{"formula": "Ga3InCu4O8", "sg": "P2/m, no. 10", "case": "neutral copper vacancy (VCu) (site 1 of 2), 32-atom simulation cell", "xc": "HSE06", "calculated largest spacing between adjacent energy levels near the Fermi level [eV]": 1.478, "calculated E_gap (HOMO-LUMO) [eV]": 0.000, "total spin magnetic moment of the cell [Bohr magnetons]": 1, "largest single-site spin moment (m_max) [Bohr magnetons]": 0.273}
{"formula": "MoSSe", "sg": "P-3m1, no. 164", "case": "sheet, 3-layer slab", "xc": "PBE", "remark": "doubtful", "electron affinity (EA) [eV]": 4.68}
{"formula": "Al5PAs4(11-20) surface", "sg": "R3m, no. 160", "case": "4.0 Å thick film", "xc": "HSE03", "electron affinity (EA) [eV]": 3.57}
{"formula": "hexagonal Gd2O3(0001) surface", "sg": "P-3m1, no. 164", "case": "17.5 Å thick film", "xc": "PBEsol", "average nearest-neighbor distance ⟨dNN⟩ [Å]": 2.299, "separation of the film's two opposite outermost atomic planes [Å]": 15.84, "shortest interatomic contact [Å]": 2.229}
{"formula": "zinc-blende HgSe(110) surface", "sg": "F-43m, no. 216", "case": "4.4 Å thick film", "xc": "PBE", "calculated min. direct gap [eV]": 1.088, "measured": "bulk HgSe (F-43m): band gap 0.0 eV (zero-gap material)"}
{"formula": "TaGaO4(010) surface", "sg": "Pmc21, no. 26", "case": "15.0 Å thick film", "xc": "PBE", "calculated min. direct gap [eV]": 2.925}
{"formula": "Pd", "case": "(10-10) film, about 9 Å thick, with Ni for the outermost Pd", "xc": "PBEsol", "average DOS within approximately ±0.2 eV of the Fermi level [states/eV per atom]": 1.774, "spin polarization near the Fermi level [%]": -66.04, "largest single-site spin moment (m_max) [Bohr magnetons]": 0.865}
{"formula": "WTi2Ge6", "sg": "C222, no. 21", "xc": "r2SCAN", "average DOS within approximately ±0.4 eV of the Fermi level [states/eV per atom]": 0.324}
{"formula": "ScGeBiTe4", "sg": "R3m, no. 160", "case": "sheet, number of layers: 1", "xc": "rev-vdW-DF2", "calculated E_gap [eV]": 0.91}
{"formula": "ZnMgO2", "sg": "R3m, no. 160", "case": "phosphorus replacing oxygen (PO) (next to 3 Mg and 1 Zn), biaxial ε∥ = +3% in (0001) ({111} in cubic indices), 1/14 substitution", "xc": "PBE", "a-axis length [Å]": 3.369, "lattice parameter c [Å]": 16.03, "mean dopant–neighbour distance over the 4 closest atoms [Å]": 2.395, "relative variation of the volume per atom [%]": 2.994}
{"formula": "Zn5S3SeTe", "sg": "Imm2, no. 44", "xc": "LDA", "remark": "doubtful: it includes the strain energy of another functional's geometry", "formation enthalpy [eV per atom]": -0.75}
{"formula": "GeSe2", "sg": "P-3m1, no. 164", "case": "neutral selenium vacancy (VSe), 27-atom simulation cell", "xc": "rev-vdW-DF2", "average outward displacement of the defect's nearest neighbors [Å]": 0.254, "maximum host-atom displacement [Å]": 0.254}